First-principles data

| Formula | Symmetry | Functional | ΔE relative to P4/ncc [meV per atom] |
|---|---|---|---|
| tetragonal WO₃ | P4̄2₁m | GGA-PBEsol | -1.84 |